Calculated properties

Crystal  Symmetry  Method  Result
Rb$_{2}$Cu$_{2}$NpTe$_{4}$  C2/m  r2SCAN+rVV10  hull distance 3 meV/atom; cohesive energy per atom 3.67 eV/atom; mass density 6.20 g/cm3; spin-orbit-corrected formation energy per atom -0.900 eV/atom
LiMnFeF$_{6}$  P321  r2SCAN+U  N$_{V}$ (300 K) 4e+20 cm⁻³; spacing between the uppermost valence band and the next one of like spin 0.00 eV; energy spacing ΔE between the α- and β-spin valence-band tops 1.98 eV
Ag$_{2}$AuSiSe$_{4}$  I$\bar{4}$2m  r2SCAN+rVV10  Drude plasma energy ħΩ_p 2.13 eV; RMS Fermi velocity 2.23 ×10⁵ m/s; ρ$_{0}$ × λ 25.9 ×10⁻¹⁶ Ω m²; lowest Drude plasma frequency 1.77 eV; maximum plasma energy ħω_p 2.29 eV; resistivity–mean free path product along the best axis 21.6 ×10⁻¹⁶ Ω m²
Dion–Jacobson CsBa$_{2}$Ta$_{3}$O$_{10}$  -  HSE06  theoretical band gap 3.4 eV
Ca2Ga7Ge  P-4m2  r2SCAN  Im ε$_{inter}$ at ħω = 3 eV 23; Im ε$_{inter}$ at ħω = 5 eV 5.6
BaPdSb$_{3}$  Cmcm  r2SCAN+rVV10  enthalpy of formation -0.7 eV/atom
Sr$_{3}$WN$_{4}$  Pmn2$_{1}$  r2SCAN  avg. Bader charge (Sr) 1.48 e; avg. Bader charge (W) 2.37 e; avg. Bader charge (N) -1.71 e
Cs$_{2}$AlPu$_{3}$O$_{12}$  R$\bar{3}$m  r2SCAN  in-plane (ab) hole effective mass 31 m_e
Ta$_{3}$PtN  P2$_{1}$/m  r2SCAN  V/N 15 Å^3/atom
MnRhTiO$_{6}$  P$\bar{3}$1c  r2SCAN+U  PDOS(E$_{F}$) of manganese 3d orbitals per eV per atom of Mn 0.033; PDOS(E$_{F}$) of rhodium 4d orbitals per eV per atom of Rh 0.58; PDOS(E$_{F}$) of titanium 3d orbitals per eV per atom of Ti 0.031; PDOS(E$_{F}$) of oxygen 2p orbitals per eV per atom of O 0.12
SnSiS$_{3}$  P2$_{1}$/c  r2SCAN+rVV10  bulk elastic modulus 20 GPa
Co2Al2Ge  P-3m1  r2SCAN  unscreened Drude plasma energy 4.83 eV; lowest principal unscreened plasma frequency 3.79 eV; lowest plasmon frequency 18.89 eV; percentage of solar radiation absorbed by an opaque slab 50 %; VLT (10 nm film) 38 %; hyperbolic spectral bandwidth Δ(ħω) 0.00 eV
Y$_{10}$PdAl$_{3}$  P6$_{3}$/mmc  r2SCAN  avg. Bader charge (Y) 0.99 e; avg. Bader charge (Pd) -2.87 e; avg. Bader charge (Al) -2.12 e
C6H8KN5O2  C2/c  r2SCAN+rVV10 shifted to the HSE06 gap  n at 589 nm along the indicatrix axis 11° from the crystallographic c axis 1.47; refractive index for 589 nm light polarised at an angle of 15° to the a-axis 1.80; real part of the refractive index for E ∥ b at 589 nm 1.92
Sr2MgAg3  Cm  r2SCAN  PDOS(E$_{F}$) of strontium 4d orbitals per eV per atom of Sr 0.64; PDOS(E$_{F}$) of silver 4d orbitals per eV per atom of Ag 0.028
LiUBr$_{5}$  C2/c  r2SCAN+U  onset of opposite-spin states below the top of the valence band 0.64 eV; opposite-spin conduction band edge above the CBM 1.03 eV
CoPt$_{3}$Se$_{8}$  R$\bar{3}$m  r2SCAN+rVV10  enthalpy of formation -0.4 eV/atom
CsRbTeF$_{6}$  P3  r2SCAN  bulk elastic modulus 26 GPa
CaZnAs  C2/m  r2SCAN  n-type DOS effective mass 0.66 m_e; effective density of states in the conduction band at 300 K 1.4e+19 cm⁻³; energy separation to the next conduction band 0.48 eV; hole mass 0.60 m_e; hole DOS effective mass 1.1 m_e; N$_{V}$ (300 K) 2.9e+19 cm⁻³
C$_{14}$H$_{6}$BiClN$_{2}$O$_{4}$  P$\bar{1}$  r2SCAN+rVV10  bulk elastic modulus 17 GPa
CaNi$_{4}$Si$_{6}$  I$\bar{4}$2m  r2SCAN  Drude plasma energy ħΩ_p 4.11 eV; RMS Fermi velocity 5.49 ×10⁵ m/s; ρ$_{0}$ × λ 17.1 ×10⁻¹⁶ Ω m²; lowest Drude plasma frequency 3.04 eV; maximum plasma energy ħω_p 4.55 eV; resistivity–mean free path product along the best axis 14.4 ×10⁻¹⁶ Ω m²
Hf$_{3}$FeRu$_{2}$  P4/mmm  r2SCAN  DOS at the Fermi level (SOC included) 0.24 per eV per atom; cohesive energy per atom with spin-orbit coupling (SOC) 6.44 eV/atom
Ir4Ag2B3  Amm2  r2SCAN  enthalpy of formation -0.2 eV/atom
La$_{3}$WO$_{6}$(BO$_{3}$)  P6$_{3}$  r2SCAN  avg. Bader charge (La) 2.24 e; avg. Bader charge (W) 3.09 e; avg. Bader charge (B) 2.39 e; avg. Bader charge (O) -1.36 e
K$_{2}$CuTaS$_{4}$  Fddd  r2SCAN+rVV10  avg. Bader charge (K) 0.84 e; avg. Bader charge (Cu) 0.45 e; avg. Bader charge (Ta) 1.96 e; avg. Bader charge (S) -1.03 e
Y4OsBr4  C2/c  r2SCAN+rVV10  avg. Bader charge (Y) 1.64 e; avg. Bader charge (Os) -3.28 e; avg. Bader charge (Br) -0.81 e
CaZn$_{2}$(O$_{2}$)(PO$_{4}$)$_{2}$  C2/c  r2SCAN  46 component of the elastic stiffness tensor in Voigt notation -3.1 GPa
Na3Nd2ErTe6  C2/m  r2SCAN+rVV10  m$_{h}$* (∥ a) 0.42 m_e; hole mass along the b-axis 0.42 m_e; hole effective mass m$_{h}$* normal to the (001) plane 1.9 m_e
Li$_{4}$ZnTeO$_{6}$  C2  r2SCAN  average volume of lithium atoms by Bader partitioning 3.0 Å³; average volume of zinc atoms by Bader partitioning 8.6 Å³; average volume of tellurium atoms by Bader partitioning 8.3 Å³; average volume of oxygen atoms by Bader partitioning 13.8 Å³
Br<sub>6</sub>GdK<sub>3</sub>  C2, No. 5  r2SCAN+rVV10 shifted to the HSE06 gap  n(0) 1.60; high-frequency dielectric constant 2.57; index of refraction at 589 nm 1.62; Δn (long-wavelength limit) 0.009; Δn at 589 nm 0.010; Abbe number (ν$_{d}$) 43
Na$_{2}$NpTiO$_{6}$  P4mm  r2SCAN shifted to the HSE06 gap  n(0) 2.09; high-frequency dielectric constant 4.36; index of refraction at 589 nm 2.16; Δn (long-wavelength limit) 0.002; Δn at 589 nm 0.001; Abbe number (ν$_{d}$) 20
Fe$_{3}$Rh$_{3}$Pt$_{2}$  Pmmm  r2SCAN  d(log moment)/d(log volume) 0.55; B 227 GPa